Computed values

According to r2SCAN+rVV10, Cu (space group Fm-3m) has an incompressibility of 171 GPa. Experiment gives it a bulk modulus of 137.8 GPa.

According to r2SCANh, alpha-PbO2-type SnO₂ (space group #60) has a magnetic moment per atom of 0.00 μB per atom.

At the r²SCAN level, Sr₃CdO₄ (space group #221) shows a formation energy of -2.51 eV/atom.

According to Boltzmann equation in r2SCAN+rVV10, with Br's mass set to 35.5, Ba₂TeBr₂ (space group #164) (temperature: 300, mass of: Br, mass: 35.5) has an orientation-averaged phonon thermal conductivity at 300 K from the Boltzmann transport equation using r²SCAN and a modified mass for one element of 2.07 W/(m K), a lattice thermal conductivity along the most conductive direction at 300 K (BTE, r2SCAN, atomic mass of one element changed) of 2.25 W/(m K), a smallest principal component of the lattice thermal conductivity tensor at 300 K from the Boltzmann transport equation with r²SCAN and a modified mass for one element of 1.98 W/(m K), a κ_lat anisotropy ratio (max/min) at 300 K from the r2SCAN phonon BTE with mass substitution on a single element of 1.13, an isotopically pure average lattice thermal conductivity at 300 K (r2SCAN, BTE, one element's mass changed) of 2.08 W/(m K) and a mean relative phonon linewidth at 300 K (BTE, r2SCAN, one element's mass changed) of 2.48 %.

According to the Boltzmann equation for a metal (on r2SCAN's electron-phonon coupling, with PBEsol's spin-orbit correction), Ba₃Cu₄Sb₄ (space group #12) has an electronic mean free path ℓ at T = 300 K from r²SCAN, with any spin–orbit coupling correction included of 8.1 nm, a phonon-limited electrical resistivity at 300 K of 104.29 μΩ-cm, a ρ(300 K) for 8 nm × 8 nm wire (r2SCAN, SOC-corrected where applicable) of 98.0 μΩ-cm, an electron transport relaxation time τtr at 300 K (Drude model, r2SCAN, incl. any SOC correction) of 18.2 fs, a resistivity anisotropy ρ_max/ρ_min (r2SCAN, with any spin-orbit correction) of 15.68 and a minimum over directions of the phonon-limited resistivity ρ at 300 K (r2SCAN, with SOC correction if any) of 60.40 μΩ-cm.

According to r2SCAN+rVV10, the (211) surface of TbCu2In (space group Fm-3m) has a work function Φ of 3.76 eV.

According to Boltzmann equation in r2SCAN+rVV10, InBr₂ (space group #52) has a mean relative phonon linewidth at 300 K (BTE, r2SCAN) of 14.71 %.

At the AMSET without the carriers' screening of phonons (r2SCAN's bands fitted to HSE06's, with spin-orbit coupling) level, SrTa₈O₁₄ (space group #55) shows a relative contribution of polar optical phonons to hole scattering in the pure crystal at 600 K of 96 %, a ratio of the maximum p-type power factor along the best axis to the worst-axis power factor at the same carrier concentration (AMSET, 600 K) of 2.2, an AMSET best-axis power factor S²σ at optimal hole doping at 600 K of 1.9 μW/(cm K²), an electrical conductivity σ computed with AMSET for 10¹⁹ cm⁻³ hole doping at 600 K of 1 S/cm and a hole drift mobility μ computed using AMSET at a carrier density of 10¹⁹ cm⁻³ and 600 K of 0.0 cm²/(V s).

According to r2SCAN+U, BaSr2Y2Cu2PtO10 (space group C2/m) (remark: with a line 88% as strong at 306 cm⁻¹) has a ν (strongest IR line) of 564 cm^-1.

At the r²SCAN level, Al₂CS (space group #122) shows a lattice thermal conductivity along the most conductive direction at 300 K (BTE, r2SCAN) of 69.40 W/(m K).

According to r2SCAN+rVV10, ordered SnSe₀.₅S₀.₅ (space group #31) has a volume per atom of 25.9 Å3/atom.

At the r²SCAN level, TaNb2VTe8 (space group R3m) shows a formation energy of -0.47 eV/atom.